Simulation summary

ωB97X-D3(BJ) gives the gas-phase oxidative addition IrH(PF3)3 + N2H4 → IrH(NH2)2(PF3)3 (remark: a species has a lower, rearranged form; a species is a high-lying triplet, not what would really form) a N–N distance of the broken bond in the product of 3.88 Å, a Mayer bond order of the broken N–N bond in the product of 0.13, an Ir–N internuclear separation for the product's new bond of 1.97 Å, a product Mayer bond order for the newly created Ir–N bond of 1.05 and a Hirshfeld (stockholder) charge of iridium in the product of 0.03 e.